## fluorinated monoclinic HfO2(-111) with a surface F density of 18.3 × 10¹⁴ cm⁻², surface F atom (bonded to 2 Hf; 0.3 Å below the adsorbate-free surface's top heavy atom; one of 3 alike) beside intact adsorbed Ta(NMe2)5, adsorption density 0.76 nm⁻²
r2SCAN+rVV10 results
remark: the surface is metastable, as it has a lower form; a bond of the surface opens
shortest F-Hf bond distance: 2.11 Å
max. F-Hf bond distance: 2.14 Å